Relaxed structures from a DFT study of an Al vacancy near the interface of pseudomorphic Al0.25Ga0.75N on GaN(0001)

They can include metastable forms and reference structures, such as a clean host or a free molecule. Learned potentials proposed many of the starting structures, and made any amorphous part.

A periodic cell (Al19Ga140N160, charge +1, net moment 2 μB), relaxed in r2SCAN:
319
Lattice="12.7344 0 0 0 11.0283 0 0 0 25.7721" pbc="T T T"
N 3.18 1.839 0.676
N 6.365 1.832 0.722
N 9.55 1.839 0.676
N 12.732 1.841 0.716
N 1.586 4.595 0.717
N 4.766 4.601 0.725
N 7.963 4.6 0.722
N 11.144 4.595 0.716
N 3.179 7.356 0.717
N 6.365 7.355 0.676
N 9.551 7.356 0.716
N 12.732 7.353 0.668
N 1.591 10.11 0.715
N 4.771 10.107 0.717
N 7.96 10.107 0.717
N 11.14 10.11 0.715
Ga 1.582 6.438 1.349
Ga 11.148 6.438 1.348
Ga 12.732 9.184 1.347
Ga 1.592 0.921 1.35
Ga 4.762 0.918 1.353
Ga 7.968 0.919 1.353
Ga 11.139 0.921 1.35
Ga 3.173 3.669 1.355
Ga 6.364 3.678 1.353
Ga 9.556 3.669 1.353
Ga 12.732 3.676 1.362
Ga 4.776 6.446 1.354
Ga 7.954 6.445 1.353
Ga 3.178 9.192 1.361
Ga 6.365 9.188 1.352
Ga 9.552 9.192 1.361
N 1.591 0.921 3.299
N 4.771 0.921 3.3
N 7.959 0.921 3.3
N 11.139 0.921 3.299
N 3.18 3.675 3.301
N 6.365 3.677 3.3
N 9.549 3.675 3.3
N 12.732 3.677 3.306
N 1.588 6.435 3.298
N 4.775 6.436 3.301
N 7.955 6.436 3.3
N 11.143 6.435 3.298
N 3.181 9.191 3.306
N 6.365 9.19 3.3
N 9.549 9.191 3.306
N 12.732 9.189 3.297
Ga 3.18 1.838 3.945
Ga 6.365 1.839 3.94
Ga 9.55 1.839 3.945
Ga 12.732 1.838 3.942
Ga 1.589 4.598 3.942
Ga 4.773 4.596 3.94
Ga 7.957 4.596 3.94
Ga 11.141 4.598 3.942
Ga 3.18 7.353 3.942
Ga 6.365 7.354 3.946
Ga 9.55 7.353 3.941
Ga 12.732 7.354 3.943
Ga 1.588 10.11 3.941
Ga 4.774 10.11 3.942
Ga 7.957 10.11 3.942
Ga 11.142 10.11 3.941
N 3.182 1.839 5.894
N 6.365 1.839 5.89
N 9.549 1.839 5.893
N 12.733 1.839 5.892
N 1.59 4.596 5.892
N 4.774 4.596 5.89
N 7.957 4.596 5.89
N 11.14 4.596 5.891
N 3.182 7.353 5.892
N 6.366 7.353 5.894
N 9.549 7.353 5.891
N 12.733 7.353 5.893
N 1.59 10.11 5.891
N 4.774 10.11 5.892
N 7.957 10.11 5.892
N 11.141 10.11 5.891
Ga 1.589 0.919 6.53
Ga 4.774 0.92 6.53
Ga 7.957 0.92 6.53
Ga 11.141 0.919 6.53
Ga 3.182 3.678 6.53
Ga 6.365 3.677 6.53
Ga 9.549 3.678 6.53
Ga 12.732 3.677 6.53
Ga 1.59 6.434 6.531
Ga 4.773 6.434 6.53
Ga 7.958 6.434 6.53
Ga 11.141 6.434 6.53
Ga 3.181 9.191 6.53
Ga 6.365 9.192 6.531
Ga 9.549 9.191 6.53
Ga 12.732 9.191 6.53
N 1.59 0.92 8.482
N 4.774 0.92 8.482
N 7.957 0.92 8.482
N 11.141 0.92 8.482
N 3.182 3.677 8.482
N 6.365 3.677 8.484
N 9.549 3.677 8.482
N 12.733 3.677 8.484
N 1.59 6.434 8.482
N 4.774 6.434 8.482
N 7.957 6.434 8.482
N 11.141 6.434 8.482
N 3.182 9.191 8.484
N 6.365 9.191 8.482
N 9.549 9.191 8.484
N 12.733 9.191 8.481
Ga 3.182 1.839 9.117
Ga 6.366 1.838 9.119
Ga 9.549 1.839 9.116
Ga 12.733 1.838 9.118
Ga 1.591 4.597 9.119
Ga 4.773 4.596 9.119
Ga 7.959 4.596 9.119
Ga 11.14 4.597 9.118
Ga 3.182 7.352 9.119
Ga 6.366 7.353 9.117
Ga 9.549 7.352 9.118
Ga 12.733 7.353 9.116
Ga 1.589 10.111 9.118
Ga 4.775 10.111 9.118
Ga 7.957 10.111 9.118
Ga 11.142 10.111 9.118
N -0.001 1.836 11.073
N 3.182 1.839 11.069
N 6.366 1.837 11.075
N 9.55 1.839 11.069
N 1.593 4.597 11.074
N 4.772 4.597 11.075
N 7.96 4.597 11.075
N 11.139 4.597 11.074
N -0.001 7.353 11.068
N 3.182 7.35 11.074
N 6.366 7.353 11.069
N 9.55 7.35 11.074
N 1.588 10.111 11.073
N 4.776 10.112 11.074
N 7.956 10.112 11.073
N 11.144 10.111 11.073
Ga 1.591 0.92 11.708
Ga 4.772 0.92 11.709
Ga 7.959 0.921 11.709
Ga 11.14 0.92 11.708
Ga 3.182 3.675 11.709
Ga 6.366 3.677 11.699
Ga 9.55 3.675 11.709
Ga 12.733 3.676 11.697
Ga 1.588 6.435 11.709
Ga 4.775 6.435 11.709
Ga 7.956 6.435 11.709
Ga 11.143 6.435 11.708
Ga 3.182 9.191 11.697
Ga 6.366 9.19 11.707
Ga 9.55 9.191 11.697
Ga 12.733 9.189 11.709
N -0.001 3.676 13.646
N 6.366 3.677 13.65
N 3.181 9.191 13.646
N 9.55 9.191 13.646
N 1.621 0.937 13.669
N 4.743 0.937 13.671
N 7.988 0.937 13.671
N 11.111 0.937 13.669
N 3.182 3.642 13.671
N 9.55 3.642 13.671
N 1.559 6.452 13.67
N 4.804 6.451 13.672
N 7.927 6.452 13.671
N 11.173 6.452 13.67
N 6.366 9.155 13.668
N 12.733 9.155 13.671
Ga -0.001 1.838 14.281
Al 3.18 1.838 14.266
Ga 6.366 1.838 14.28
Al 9.552 1.838 14.265
Ga 1.589 4.596 14.279
Ga 4.774 4.596 14.281
Ga 7.958 4.596 14.28
Ga 11.143 4.597 14.279
Al -0.001 7.353 14.27
Ga 3.18 7.354 14.28
Al 6.366 7.354 14.266
Ga 9.552 7.354 14.279
Ga 1.59 10.11 14.281
Ga 4.773 10.108 14.279
Ga 7.958 10.108 14.279
Ga 11.142 10.11 14.281
N 3.179 1.837 16.161
N 9.553 1.837 16.161
N -0.001 1.874 16.241
N 6.366 1.874 16.246
N 1.558 4.578 16.239
N 4.805 4.578 16.247
N 7.928 4.578 16.246
N 11.175 4.579 16.239
N -0.001 7.352 16.167
N 3.18 7.389 16.24
N 6.366 7.357 16.162
N 9.553 7.39 16.239
N 1.621 10.092 16.241
N 4.742 10.089 16.239
N 7.989 10.09 16.239
N 11.112 10.092 16.241
Ga 1.594 0.921 16.839
Ga 4.761 0.919 16.828
Ga 7.97 0.919 16.828
Ga 11.138 0.921 16.839
Al -0.001 3.676 16.834
Ga 3.176 3.667 16.829
Al 6.367 3.676 16.825
Ga 9.557 3.667 16.828
Ga 1.584 6.437 16.84
Ga 4.779 6.444 16.829
Ga 7.953 6.445 16.828
Ga 11.149 6.437 16.839
Ga -0.001 9.183 16.84
Al 3.18 9.191 16.835
Ga 6.366 9.187 16.838
Al 9.552 9.191 16.834
N -0.001 3.675 18.73
N 6.367 3.677 18.746
N 3.18 9.191 18.731
N 9.551 9.192 18.73
N 1.622 0.937 18.802
N 4.732 0.936 18.789
N 7.999 0.937 18.79
N 11.11 0.938 18.802
N 3.178 3.633 18.791
N 9.555 3.633 18.789
N 1.558 6.451 18.802
N 4.809 6.46 18.792
N 7.923 6.463 18.789
N 11.174 6.451 18.802
N 6.366 9.157 18.803
N 12.733 9.15 18.802
Ga -0.001 1.844 19.4
Al 3.178 1.836 19.396
Ga 6.365 1.837 19.353
Al 9.554 1.837 19.396
Ga 1.583 4.591 19.398
Ga 4.776 4.595 19.356
Ga 7.96 4.598 19.353
Ga 11.15 4.592 19.397
Al -0.001 7.352 19.402
Ga 3.18 7.361 19.398
Al 6.367 7.358 19.396
Ga 9.553 7.362 19.397
Ga 1.593 10.105 19.401
Ga 4.764 10.105 19.397
Ga 7.967 10.106 19.397
Ga 11.139 10.106 19.401
N 6.364 1.581 21.276
N 3.173 1.833 21.295
N 9.559 1.835 21.294
N 4.565 4.718 21.283
N 8.18 4.727 21.276
N 0 7.352 21.295
N 6.367 7.363 21.295
N -0.001 1.876 21.364
N 1.544 4.577 21.362
N 11.189 4.579 21.361
N 3.17 7.4 21.362
N 9.565 7.405 21.361
N 1.618 10.091 21.363
N 4.73 10.074 21.362
N 8 10.077 21.362
N 11.114 10.093 21.363
Ga 1.583 0.915 21.974
Ga 4.711 0.893 21.995
Ga 8.02 0.897 21.996
Ga 11.149 0.916 21.974
Ga 3.132 3.636 21.997
Ga 9.601 3.637 21.996
Al -0.001 3.67 21.975
Ga 1.579 6.436 21.972
Ga 11.153 6.438 21.971
Ga 4.782 6.5 21.997
Ga 7.954 6.503 21.994
Al 3.166 9.192 21.975
Ga 6.366 9.197 21.973
Al 9.566 9.195 21.975
Ga 12.733 9.18 21.971
N 1.624 0.94 23.929
N 4.729 0.933 23.935
N 8.001 0.934 23.935
N 11.106 0.941 23.929
N 3.172 3.632 23.936
N 9.558 3.632 23.935
N 12.732 3.674 23.865
N 1.554 6.452 23.928
N 4.806 6.467 23.936
N 7.925 6.467 23.934
N 11.177 6.453 23.927
N 3.177 9.192 23.865
N 6.365 9.152 23.928
N 9.553 9.193 23.865
N 12.732 9.151 23.928
N 6.362 3.679 24.135
Ga 6.364 1.788 24.544
Ga 12.733 1.842 24.541
Ga 1.574 4.597 24.544
Ga 4.727 4.623 24.549
Ga 8.002 4.623 24.543
Ga 11.156 4.598 24.544
Ga 3.169 7.366 24.544
Ga 9.562 7.366 24.543
Al 12.733 7.355 24.545
Ga 1.589 10.109 24.54
Ga 4.764 10.095 24.545
Ga 7.967 10.096 24.544
Ga 11.142 10.109 24.54
Al 3.175 1.835 24.56
Al 9.556 1.836 24.56
Al 6.366 7.359 24.559

A periodic cell (Al19Ga140N160, charge -1), relaxed in r2SCAN:
319
Lattice="12.7344 0 0 0 11.0283 0 0 0 25.7721" pbc="T T T"
N 0 1.841 0.722
N 3.181 1.839 0.675
N 6.367 1.826 0.721
N 9.553 1.839 0.676
N 1.586 4.596 0.72
N 4.76 4.606 0.725
N 7.975 4.607 0.728
N 11.148 4.597 0.72
N 0 7.354 0.672
N 3.179 7.359 0.718
N 6.367 7.356 0.674
N 9.556 7.36 0.719
N 1.591 10.111 0.72
N 4.771 10.107 0.717
N 7.963 10.107 0.718
N 11.143 10.111 0.72
Ga 1.596 0.924 1.339
Ga 4.771 0.922 1.333
Ga 7.962 0.922 1.334
Ga 11.137 0.924 1.34
Ga 3.182 3.674 1.336
Ga 6.367 3.68 1.307
Ga 9.553 3.674 1.337
Ga 1.586 6.437 1.337
Ga 4.778 6.44 1.335
Ga 7.957 6.441 1.336
Ga 11.148 6.438 1.337
Ga 0 9.185 1.338
Ga 3.182 9.192 1.348
Ga 6.367 9.187 1.335
Ga 9.551 9.193 1.349
Ga 0 3.678 1.351
N 1.592 0.921 3.299
N 4.771 0.921 3.297
N 7.962 0.921 3.297
N 11.141 0.921 3.299
N -0.001 3.678 3.307
N 3.18 3.675 3.299
N 6.367 3.678 3.286
N 9.553 3.675 3.3
N 1.589 6.436 3.297
N 4.776 6.439 3.298
N 7.957 6.439 3.299
N 11.144 6.436 3.298
N -0.001 9.189 3.298
N 3.182 9.192 3.305
N 6.366 9.191 3.297
N 9.551 9.193 3.305
Ga -0.001 1.839 3.931
Ga 3.183 1.84 3.933
Ga 6.367 1.843 3.919
Ga 9.55 1.84 3.933
Ga 1.593 4.597 3.93
Ga 4.778 4.596 3.919
Ga 7.956 4.596 3.919
Ga 11.141 4.597 3.931
Ga 0 7.353 3.934
Ga 3.183 7.353 3.929
Ga 6.367 7.355 3.932
Ga 9.55 7.353 3.93
Ga 1.59 10.111 3.93
Ga 4.776 10.112 3.929
Ga 7.957 10.112 3.929
Ga 11.143 10.111 3.931
N -0.001 1.839 5.889
N 3.183 1.839 5.89
N 6.366 1.84 5.882
N 9.55 1.839 5.89
N 1.591 4.597 5.889
N 4.775 4.596 5.882
N 7.958 4.596 5.882
N 11.142 4.597 5.889
N -0.001 7.354 5.891
N 3.182 7.353 5.888
N 6.366 7.354 5.889
N 9.551 7.353 5.888
N 1.591 10.111 5.888
N 4.775 10.111 5.887
N 7.958 10.111 5.888
N 11.142 10.111 5.889
Ga 1.591 0.92 6.523
Ga 4.776 0.921 6.519
Ga 7.956 0.921 6.519
Ga 11.142 0.92 6.523
Ga -0.001 3.678 6.523
Ga 3.184 3.678 6.52
Ga 6.366 3.678 6.518
Ga 9.549 3.679 6.52
Ga 1.591 6.434 6.523
Ga 4.774 6.433 6.519
Ga 7.958 6.433 6.519
Ga 11.141 6.434 6.523
Ga -0.001 9.192 6.523
Ga 3.183 9.191 6.522
Ga 6.366 9.192 6.521
Ga 9.55 9.192 6.522
N 1.59 0.919 8.478
N 4.775 0.92 8.475
N 7.957 0.92 8.476
N 11.142 0.92 8.478
N 3.183 3.677 8.476
N 6.366 3.677 8.477
N 9.549 3.678 8.476
N 12.733 3.677 8.48
N 1.591 6.434 8.478
N 4.774 6.434 8.476
N 7.958 6.434 8.476
N 11.141 6.434 8.478
N -0.001 9.191 8.478
N 3.182 9.191 8.479
N 6.366 9.191 8.477
N 9.55 9.191 8.48
Ga -0.001 1.838 9.115
Ga 3.183 1.839 9.112
Ga 6.366 1.838 9.113
Ga 9.549 1.839 9.112
Ga 1.592 4.596 9.115
Ga 4.774 4.596 9.113
Ga 7.959 4.596 9.113
Ga 11.14 4.596 9.115
Ga -0.001 7.353 9.114
Ga 3.183 7.352 9.115
Ga 6.366 7.353 9.111
Ga 9.549 7.352 9.115
Ga 1.59 10.111 9.116
Ga 4.775 10.111 9.114
Ga 7.957 10.111 9.114
Ga 11.143 10.111 9.116
N 3.182 1.838 11.063
N 6.366 1.836 11.068
N 9.55 1.839 11.063
N 12.733 1.836 11.069
N 1.593 4.597 11.069
N 4.772 4.597 11.068
N 7.96 4.597 11.068
N 11.139 4.597 11.069
N 3.182 7.35 11.069
N 9.55 7.35 11.069
N -0.001 7.353 11.065
N 6.366 7.352 11.063
N 1.588 10.111 11.07
N 4.776 10.111 11.068
N 7.956 10.111 11.068
N 11.144 10.111 11.07
Ga 1.592 0.92 11.711
Ga 4.773 0.92 11.71
Ga 7.959 0.92 11.71
Ga 11.14 0.92 11.711
Ga 3.182 3.675 11.71
Ga 6.366 3.677 11.699
Ga 9.549 3.675 11.711
Ga 12.733 3.676 11.7
Ga 1.589 6.434 11.712
Ga 4.776 6.434 11.711
Ga 7.956 6.434 11.711
Ga 11.143 6.435 11.712
Ga 3.182 9.191 11.7
Ga 6.366 9.189 11.71
Ga 9.549 9.191 11.7
Ga 12.733 9.188 11.713
N 6.365 3.676 13.641
N 12.732 3.676 13.644
N 3.181 9.19 13.644
N 9.549 9.19 13.644
N 1.62 0.936 13.666
N 4.743 0.937 13.665
N 7.988 0.937 13.666
N 11.11 0.936 13.666
N 3.182 3.641 13.666
N 9.549 3.641 13.666
N 1.559 6.451 13.668
N 4.805 6.451 13.666
N 7.927 6.451 13.666
N 11.172 6.451 13.668
N 6.365 9.155 13.665
N 12.732 9.154 13.67
Al 3.181 1.838 14.273
Ga 6.365 1.839 14.29
Al 9.55 1.838 14.274
Ga 12.733 1.838 14.29
Ga 1.589 4.595 14.29
Ga 4.775 4.595 14.29
Ga 7.956 4.595 14.29
Ga 11.141 4.595 14.29
Ga 3.182 7.352 14.291
Al 6.366 7.353 14.275
Ga 9.549 7.352 14.291
Al 12.733 7.351 14.279
Ga 1.591 10.109 14.291
Ga 4.774 10.108 14.29
Ga 7.957 10.109 14.29
Ga 11.14 10.109 14.292
N 3.179 1.836 16.158
N 9.551 1.837 16.159
N 6.365 1.874 16.239
N 12.732 1.873 16.241
N 1.557 4.577 16.24
N 4.805 4.577 16.239
N 7.925 4.577 16.239
N 11.172 4.577 16.24
N 3.18 7.387 16.241
N 6.366 7.355 16.162
N 9.55 7.388 16.241
N 12.733 7.35 16.17
N 1.62 10.09 16.243
N 4.742 10.089 16.239
N 7.988 10.09 16.239
N 11.11 10.09 16.243
Ga 4.765 0.923 16.85
Al 12.732 3.676 16.849
Ga 1.597 0.923 16.854
Ga 7.965 0.923 16.851
Ga 11.133 0.923 16.854
Ga 3.181 3.666 16.851
Al 6.365 3.676 16.852
Ga 9.547 3.667 16.852
Ga 1.585 6.435 16.857
Ga 4.782 6.438 16.853
Ga 7.949 6.437 16.854
Ga 11.146 6.435 16.857
Al 3.183 9.189 16.85
Ga 6.365 9.183 16.857
Al 9.547 9.189 16.851
Ga 12.732 9.181 16.855
N 6.364 3.676 18.739
N 12.731 3.674 18.735
N 3.181 9.188 18.736
N 9.549 9.19 18.736
N 1.619 0.934 18.806
N 4.729 0.937 18.789
N 7.999 0.939 18.791
N 11.109 0.935 18.806
N 3.175 3.629 18.791
N 9.552 3.631 18.794
N 1.559 6.448 18.809
N 11.172 6.449 18.809
N 4.811 6.459 18.794
N 7.921 6.459 18.796
N 12.732 9.148 18.808
N 6.365 9.159 18.808
Al 3.181 1.837 19.411
Ga 6.363 1.849 19.433
Al 9.547 1.839 19.413
Ga 12.731 1.844 19.416
Ga 1.589 4.584 19.419
Ga 4.784 4.586 19.436
Ga 7.942 4.587 19.44
Ga 11.139 4.585 19.42
Al 12.733 7.346 19.416
Ga 3.189 7.354 19.422
Al 6.366 7.354 19.415
Ga 9.543 7.356 19.423
Ga 1.597 10.102 19.416
Ga 4.767 10.114 19.421
Ga 7.963 10.115 19.422
Ga 11.133 10.103 19.416
N 6.362 1.639 21.299
N 3.17 1.831 21.3
N 9.559 1.833 21.301
N 4.593 4.691 21.308
N 8.135 4.694 21.313
N 0 7.351 21.304
N 6.369 7.361 21.303
N 12.732 1.871 21.373
N 1.529 4.571 21.372
N 11.198 4.573 21.373
N 3.166 7.406 21.374
N 9.574 7.414 21.375
N 1.615 10.092 21.373
N 4.723 10.068 21.373
N 8.008 10.072 21.374
N 11.117 10.095 21.373
Ga 1.595 0.922 21.977
Ga 4.764 0.927 21.978
Ga 7.964 0.931 21.978
Ga 11.134 0.923 21.977
Ga 3.183 3.658 21.983
Ga 9.544 3.659 21.987
Al 12.731 3.665 21.985
Ga 1.588 6.428 21.971
Ga 4.789 6.438 21.982
Ga 7.953 6.442 21.982
Ga 11.146 6.43 21.972
Al 3.171 9.191 21.982
Ga 6.367 9.191 21.97
Al 9.561 9.195 21.982
Ga 12.732 9.179 21.976
N 1.623 0.94 23.938
N 4.731 0.935 23.937
N 8.002 0.935 23.937
N 11.109 0.94 23.938
N 3.172 3.633 23.94
N 9.562 3.634 23.942
N -0.001 3.673 23.878
N 1.556 6.452 23.933
N 4.807 6.469 23.939
N 7.93 6.47 23.94
N 11.179 6.453 23.934
N -0.001 9.15 23.936
N 3.176 9.193 23.876
N 6.367 9.155 23.934
N 9.557 9.195 23.876
N 6.37 3.687 24.087
Ga -0.001 1.842 24.537
Al 3.185 1.84 24.544
Ga 6.367 1.849 24.5
Al 9.548 1.841 24.546
Ga 1.588 4.592 24.534
Ga 4.779 4.597 24.506
Ga 7.957 4.599 24.51
Ga 11.146 4.593 24.535
Al 0 7.351 24.541
Ga 3.182 7.358 24.532
Al 6.368 7.355 24.542
Ga 9.553 7.36 24.533
Ga 1.593 10.11 24.536
Ga 4.771 10.11 24.53
Ga 7.963 10.11 24.53
Ga 11.14 10.11 24.536

A periodic cell (Al19Ga140N160, charge +1, net moment 2 μB), relaxed in r2SCAN:
319
Lattice="12.7344 0 0 0 11.0283 0 0 0 25.7721" pbc="T T T"
N 3.21 1.848 0.638
N 6.394 1.874 0.647
N 4.833 4.597 0.609
N 9.574 1.847 0.669
N 0.023 1.851 0.708
N 1.623 4.607 0.697
N 7.992 4.612 0.708
N 11.177 4.609 0.724
N 0.023 7.365 0.663
N 3.207 7.367 0.697
N 6.388 7.374 0.668
N 9.576 7.372 0.723
N 1.613 10.121 0.705
N 4.795 10.133 0.694
N 7.979 10.126 0.706
N 11.161 10.12 0.712
Ga 1.623 0.935 1.333
Ga 4.796 0.946 1.317
Ga 7.981 0.941 1.329
Ga 11.164 0.931 1.345
Ga 3.228 3.687 1.296
Ga 6.394 3.696 1.332
Ga 9.586 3.68 1.348
Ga 1.61 6.448 1.333
Ga 4.803 6.437 1.307
Ga 7.975 6.461 1.345
Ga 0.021 9.195 1.341
Ga 3.204 9.204 1.342
Ga 6.382 9.204 1.34
Ga 0.036 3.687 1.353
Ga 11.174 6.452 1.35
Ga 9.571 9.209 1.359
N 1.614 0.931 3.284
N 4.796 0.935 3.269
N 7.972 0.933 3.279
N 11.158 0.93 3.294
N 0.022 3.685 3.299
N 3.211 3.687 3.257
N 6.386 3.687 3.277
N 9.569 3.684 3.293
N 1.607 6.444 3.284
N 4.794 6.436 3.265
N 7.973 6.445 3.291
N 11.161 6.445 3.298
N 0.016 9.198 3.291
N 3.202 9.201 3.289
N 6.381 9.2 3.287
N 9.565 9.203 3.303
Ga 0.02 1.846 3.932
Ga 9.566 1.846 3.935
Ga 3.204 1.853 3.92
Ga 6.383 1.85 3.927
Ga 1.618 4.604 3.921
Ga 4.793 4.604 3.923
Ga 7.976 4.605 3.93
Ga 11.163 4.605 3.935
Ga 0.019 7.362 3.937
Ga 3.203 7.359 3.92
Ga 6.378 7.36 3.927
Ga 9.566 7.362 3.936
Ga 1.609 10.12 3.928
Ga 4.791 10.124 3.925
Ga 7.971 10.122 3.932
Ga 11.16 10.119 3.937
N 0.01 1.843 5.884
N 3.195 1.846 5.874
N 6.377 1.845 5.878
N 9.559 1.843 5.885
N 1.606 4.599 5.876
N 4.786 4.6 5.875
N 7.968 4.6 5.881
N 11.153 4.6 5.886
N 0.011 7.357 5.887
N 3.195 7.357 5.875
N 6.374 7.358 5.879
N 9.559 7.358 5.887
N 1.602 10.115 5.881
N 4.785 10.118 5.878
N 7.967 10.117 5.883
N 11.152 10.115 5.887
Ga 1.603 0.925 6.52
Ga 4.784 0.926 6.52
Ga 7.966 0.925 6.525
Ga 11.152 0.924 6.525
Ga 0.012 3.682 6.521
Ga 3.194 3.682 6.52
Ga 6.376 3.682 6.523
Ga 9.559 3.681 6.524
Ga 1.604 6.437 6.519
Ga 4.784 6.438 6.52
Ga 7.966 6.438 6.522
Ga 11.151 6.438 6.525
Ga 0.01 9.196 6.524
Ga 3.193 9.195 6.519
Ga 6.374 9.196 6.521
Ga 9.558 9.196 6.526
N 1.594 0.921 8.474
N 4.777 0.92 8.475
N 7.959 0.92 8.479
N 11.143 0.92 8.479
N 0.002 3.678 8.478
N 3.186 3.677 8.474
N 6.368 3.677 8.478
N 9.551 3.677 8.478
N 1.594 6.434 8.474
N 4.777 6.433 8.474
N 7.96 6.433 8.476
N 11.143 6.434 8.478
N 0.001 9.192 8.478
N 3.186 9.191 8.476
N 6.369 9.191 8.475
N 9.551 9.191 8.482
Ga 0.001 1.838 9.114
Ga 3.185 1.839 9.112
Ga 6.368 1.838 9.117
Ga 9.551 1.839 9.116
Ga 1.594 4.596 9.114
Ga 4.775 4.596 9.115
Ga 7.961 4.596 9.117
Ga 11.142 4.596 9.116
Ga 0.001 7.352 9.112
Ga 3.185 7.351 9.113
Ga 6.368 7.352 9.113
Ga 9.551 7.351 9.117
Ga 1.592 10.111 9.112
Ga 4.777 10.11 9.113
Ga 7.958 10.111 9.118
Ga 11.144 10.111 9.117
N 3.178 1.834 11.066
N 6.362 1.832 11.075
N 9.543 1.835 11.071
N 12.726 1.832 11.072
N 1.587 4.592 11.071
N 4.767 4.593 11.072
N 7.954 4.592 11.074
N 11.132 4.593 11.074
N 3.178 7.345 11.07
N 6.362 7.348 11.068
N 9.543 7.345 11.075
N 12.726 7.348 11.067
N 1.583 10.107 11.069
N 4.772 10.107 11.072
N 7.951 10.107 11.076
N 11.137 10.107 11.075
Ga 1.585 0.916 11.705
Ga 4.767 0.916 11.709
Ga 7.954 0.916 11.714
Ga 11.132 0.916 11.712
Ga 3.176 3.671 11.708
Ga 6.36 3.672 11.701
Ga 9.542 3.671 11.714
Ga 12.725 3.673 11.699
Ga 1.582 6.43 11.707
Ga 4.77 6.43 11.71
Ga 7.95 6.428 11.713
Ga 11.135 6.429 11.713
Ga 3.176 9.186 11.694
Ga 6.361 9.182 11.71
Ga 9.543 9.184 11.702
Ga 12.726 9.184 11.708
N 12.714 3.669 13.649
N 3.169 9.182 13.644
N 1.606 0.93 13.668
N 4.732 0.928 13.674
N 7.976 0.929 13.682
N 11.094 0.929 13.677
N 3.168 3.634 13.67
N 9.533 3.633 13.68
N 6.353 3.667 13.653
N 1.544 6.444 13.668
N 4.794 6.443 13.673
N 7.914 6.438 13.677
N 11.155 6.442 13.678
N 6.355 9.143 13.675
N 12.718 9.146 13.671
N 9.536 9.177 13.655
Al 3.165 1.831 14.265
Ga 6.352 1.832 14.286
Al 9.536 1.833 14.281
Ga 12.718 1.831 14.283
Ga 1.573 4.588 14.281
Ga 4.76 4.587 14.287
Ga 7.941 4.585 14.295
Ga 11.123 4.586 14.293
Ga 3.167 7.343 14.28
Al 6.356 7.339 14.279
Ga 9.532 7.339 14.296
Al 12.718 7.343 14.273
Ga 1.576 10.101 14.279
Ga 4.761 10.096 14.277
Ga 7.946 10.098 14.286
Ga 11.127 10.099 14.287
N 3.16 1.825 16.161
N 9.529 1.835 16.187
N 12.711 1.863 16.244
N 1.533 4.567 16.238
N 4.786 4.565 16.248
N 6.358 7.333 16.178
N 12.71 7.34 16.17
N 3.162 7.375 16.236
N 1.601 10.081 16.238
N 4.727 10.072 16.241
N 11.088 10.078 16.25
N 6.345 1.862 16.262
N 7.897 4.559 16.264
N 11.14 4.564 16.259
N 9.521 7.367 16.263
N 7.972 10.079 16.253
Ga 1.573 0.911 16.837
Ga 4.736 0.902 16.813
Ga 7.949 0.907 16.83
Ga 11.118 0.909 16.846
Ga 3.155 3.662 16.839
Al 12.708 3.666 16.841
Ga 1.565 6.425 16.843
Ga 4.758 6.428 16.846
Al 3.158 9.174 16.832
Ga 6.349 9.163 16.842
Al 9.531 9.17 16.848
Ga 12.715 9.171 16.842
Al 6.335 3.668 16.854
Ga 9.517 3.666 16.874
Ga 7.929 6.408 16.878
Ga 11.128 6.425 16.853
N 12.696 3.666 18.734
N 3.156 9.18 18.724
N 9.525 9.162 18.747
N 1.597 0.928 18.798
N 4.704 0.907 18.798
N 7.969 0.92 18.824
N 11.081 0.925 18.809
N 3.144 3.621 18.781
N 6.317 3.639 18.78
N 1.534 6.442 18.799
N 11.15 6.44 18.815
N 4.788 6.452 18.789
N 6.352 9.132 18.805
N 12.713 9.141 18.802
N 9.494 3.635 18.857
N 7.895 6.388 18.866
Ga 6.323 1.801 19.295
Al 3.148 1.839 19.385
Al 9.535 1.829 19.412
Ga 12.711 1.838 19.399
Ga 1.559 4.582 19.405
Ga 11.121 4.585 19.414
Ga 3.161 7.346 19.405
Al 6.338 7.329 19.416
Ga 9.523 7.326 19.426
Al 12.714 7.342 19.407
Ga 1.575 10.098 19.4
Ga 4.743 10.068 19.388
Ga 7.944 10.075 19.405
Ga 11.118 10.088 19.404
Ga 7.867 4.528 19.497
Ga 4.718 4.596 19.46
N 3.182 1.844 21.275
N 9.538 1.834 21.302
N 4.63 4.683 21.319
N 6.35 7.358 21.304
N 12.71 7.351 21.297
N 4.731 10.078 21.349
N 12.715 1.876 21.362
N 1.502 4.575 21.357
N 11.146 4.574 21.375
N 3.141 7.433 21.355
N 9.508 7.353 21.388
N 1.604 10.106 21.36
N 7.979 10.085 21.365
N 11.093 10.075 21.364
N 7.827 4.477 21.611
Ga 4.695 0.882 21.947
Ga 3.18 3.704 21.937
Ga 4.74 6.437 21.939
Ga 1.581 0.929 21.965
Ga 8.021 0.891 21.988
Ga 11.147 0.898 21.975
Ga 9.597 3.634 22.03
Al 12.72 3.678 21.973
Ga 1.576 6.433 21.953
Ga 11.138 6.436 21.984
Ga 7.889 6.451 22.04
Al 3.151 9.197 21.968
Ga 6.351 9.178 21.973
Al 9.547 9.168 21.977
Ga 12.729 9.177 21.969
N 6.928 3.534 22.257
N 6.591 3.728 23.643
N 8.023 0.95 23.908
N 11.129 0.945 23.925
N 1.65 0.955 23.916
N 4.785 0.981 23.875
N 3.218 3.648 23.9
N 0.031 3.684 23.864
N 1.575 6.466 23.915
N 4.833 6.494 23.904
N 11.195 6.466 23.936
N 0.015 9.162 23.924
N 3.199 9.219 23.858
N 6.38 9.172 23.922
N 9.567 9.208 23.864
N 9.617 3.642 23.962
N 7.95 6.499 23.97
Ga 4.815 4.631 24.396
Ga 0.024 1.855 24.534
Al 3.203 1.866 24.518
Ga 6.415 1.869 24.472
Ga 1.621 4.609 24.52
Al 0.024 7.365 24.54
Ga 3.196 7.375 24.52
Ga 1.608 10.123 24.531
Ga 4.79 10.123 24.523
Ga 7.977 10.107 24.537
Ga 11.16 10.116 24.538
Al 9.591 1.849 24.558
Ga 11.205 4.612 24.556
Ga 8.074 4.66 24.557
Al 6.376 7.379 24.553
Ga 9.587 7.388 24.553
